Calculated properties

SevenNet-l3i5 (machine-learned potential) predicts that EuZn3In (space group I4mm) has a heat of formation of -0.3 eV atom⁻¹.
SevenNet-0+D3(BJ) (machine-learned potential) gives TiK2F4Cl2 (space group C2/m, no. 12) a heat of formation of -2.8 eV atom⁻¹.
DFT (PBEsol) gives GaPt2TiCa (space group I-4m2, no. 119) a heat of formation of -0.8 eV atom⁻¹.
HSE06 hybrid DFT predicts that Ru3MoGe2 (space group P4/mmm, no. 123) has a heat of formation of -0.3 eV atom⁻¹.
DFT-LDA predicts that Cd5OTe4 (space group I-4m2, no. 119) has a heat of formation of -0.4 eV atom⁻¹.
PET-MAD-S 1.6 (machine-learned potential) predicts that GaAl3As3Bi (space group Pmm2, no. 25) has a heat of formation of -0.4 eV atom⁻¹.
BEEF-vdW predicts that IrCu8 (space group I4/mmm) has a heat of formation of 0.0 eV atom⁻¹.
PBEsol+D3(BJ) gives RbPSe3 (space group Immm, no. 71) (remark: doubtful: it relaxed to a cell whose proportions differ from the given one's by over 8%) a heat of formation of -0.5 eV atom⁻¹.
r²SCAN+SOC gives AlAuBaGe2 (space group I4mm, no. 107) a heat of formation of -0.5 eV atom⁻¹.
r2SCAN meta-GGA gives In5P3As2 (space group R3m) a heat of formation of -0.4 eV atom⁻¹.
PET-OMAD-S+D3(BJ) (machine-learned potential) predicts that KNaZn2P2 (space group P-3m1) has a heat of formation of -0.4 eV atom⁻¹.
SCAN predicts that Ca3SrBa2As6 (space group R32, no. 155) has a heat of formation of -1.2 eV atom⁻¹.
SevenNet-0 (machine-learned potential) gives VTi2Si2 (space group P4/mbm, no. 127) a heat of formation of -0.8 eV atom⁻¹.
HSE06 hybrid DFT gives BiY4La4Sb3 (space group I4mm, no. 107) a heat of formation of -1.0 eV atom⁻¹.
TM gives FeNaO6Cl (space group P312, no. 149) a heat of formation of -0.5 eV atom⁻¹.
PET-OMat-S (machine-learned potential) gives Y3Sb2Se (space group P-3m1, no. 164) a heat of formation of -1.4 eV atom⁻¹.
DFT (PBEsol) predicts that Ti2Zr4N3 (space group Cm) has a heat of formation of -1.3 eV atom⁻¹.
r2SCAN meta-GGA predicts that GaMoTi2 (space group Fm-3m, no. 225) has a heat of formation of -0.4 eV atom⁻¹.
RPA@r²SCAN predicts that HgRuSrH6 (space group R3m, no. 160) has a heat of formation of -0.1 eV atom⁻¹.
HSE06 hybrid DFT gives Ga2PdRh3 (space group P-3m1, no. 164) a heat of formation of -0.6 eV atom⁻¹.
DFT (PBEsol) gives barium trisulfide (space group Aea2, no. 41) a heat of formation of -1.1 eV atom⁻¹.
r2SCAN meta-GGA predicts that SnZnAg2S3Te (space group Cm, no. 8) has a heat of formation of -0.4 eV atom⁻¹.
RPA@r²SCAN gives CaSrO4 (space group C2, no. 5) a heat of formation of -2.2 eV atom⁻¹.
RPA@r²SCAN gives CsBC (space group P-6m2) (remark: doubtful: it includes the strain energy of another functional's geometry) a heat of formation of 0.7 eV atom⁻¹.